We ran MS-PBEl on Cs2MoI3Br3 [P-3m1] (superlattice period 2 + 2) and found that its magnetic moment is 0.22 μB/atom.

When La2AlFeO6 [R-3m] (superlattice period 2 + 2) is calculated with DFT (PBEsol), the magnetic moment is 0.30 μB/atom.